Rh(cod) adsorbed on Rh(211), cod: 1,5-cyclooctadiene / optB88-vdW//rev-vdW-DF2 (remark: the same calculation in rev-vdW-DF2 missed its lab check) / formation energy w.r.t. Rh(s) + CH4(g) + H2(g): 5.63 eV
Cl in place of one Al atom 4.4 Å below the Al/Ir-terminated IrAl(110) surface / RPBE on rescaled rev-vdW-DF2 geometries (remark: the same calculation in rev-vdW-DF2 missed its lab check on pure metals) / E_sub (Cl from HCl(g) − ½H2(g), Al to Al(s)): 7.58 eV
Si (space group Fd-3m), Mg on Si's site at the 90° Shockley partial, Burgers vector 1/6⟨112⟩, line along ⟨110⟩, glide plane (111), core structure: glide set, with the double-period reconstruction, one defect per 15.4 Å of line / r2SCAN meta-GGA / nearest-neighbor distance of Mg at the dislocation core, charge state 0: 2.48 Å / Löwdin Q(Mg), core site, charge state 0: 1.41 e / distance of the lowest-energy site from the dislocation core centre, charge state 0: 0.9 Å / Voronoi excess volume, before segregation, of its most favourable core site at charge 0: 0.8 %
CoHf2P (space group P21/m), at the r2SCAN equilibrium geometry, lattice constants ordered b < a < c / r2SCAN meta-GGA / ratio λ/⟨σ⟩ of mean free path to direction-averaged conductivity (constant λ): 15.1 ×10⁻¹⁶ Ω m²
Ru(2,4-pentanedionate)2 surface species on (10-11)-oriented ruthenium, acac: acetylacetonate / rev-vdW-DF2 (remark: this method missed its lab check) / E_f (vs. Ru(s), CH4(g), H2O(g), H2(g)): 7.71 eV
interstitial molecular O2 in amorphous InGaZnO4 quenched at 270 K/ps, relative to O2 in the gas phase, Fermi level at the CBM, averaged over positions next to voids / HISS (remark: a learned potential made the glass; not checked against measurements, and a related check on crystals missed; without dispersion) / ΔEf (charge 0): 0.69 eV / ΔEf (charge -1): -0.56 eV / ΔEf (charge -2): -1.33 eV
Ir_5 cluster on monolayer MoTe2, most stable cluster geometry obtained, surface reaction not included / DFT (PBEsol) (remark: the same calculation in r2SCAN+rVV10 missed its lab check) / energy per atom to break the cluster up completely into isolated adatoms on the surface: 1.31 eV / energy per atom relative to the bulk metal: 2.81 eV / mean adsorption energy per atom relative to free atoms (positive = exothermic): 5.57 eV
clean (110) surface of NiAl, C atom (bonded to 3 H and C; one of 2 alike) of intact adsorbed acetone, 1.08 nm⁻² coverage / RPBE ΔSCF on r2SCAN+rVV10 geometries (remark: not checked against measurements) / core-level C 1s binding-energy shift (relative to C bonded to 3 H and C in gaseous acetone, after adding the adsorbate-free surface's work function): -2.19 eV
clean (110) facet of Mo, reaction MoO2Cl2 → MoOCl* + O* + Cl* (in which further bonds part too), supercell area of 1.12 nm² / r2SCAN+rVV10 (remark: not checked against measurements; other bonds change too) / energy change of reaction from isolated reactants to adsorbed products: -6.15 eV
Ge (space group Fd-3m), stretched along [111] with all other stress components relaxed to a constant 8 GPa hydrostatic pressure, stress and strain in excess of their hydrostatic values / r2SCAN meta-GGA (remark: not checked against measurements) / theoretical tensile strength, taken at the first true-stress peak: 21.5 GPa / nominal tensile strain at the stress maximum: 20 %
tungstenite (WS2) (space group P63/mmc), interstitial Ti / HSE06 hybrid DFT (remark: a lower state may be missing; a further charge may be stable; this method missed its lab check) / highest stable charge state: 2 e / lower limit of the stable charge states: 0.00 e
zinc-blende InP (space group F-43m), interstitial Al (Al_i) diffusion, path: the lowest for long-range travel, charge +3 / r2SCAN meta-GGA (remark: it may have changed its form; this method missed its lab check) / migration energy at -2% biaxial strain in the (001) plane for the most favorable orientation: 1.509 eV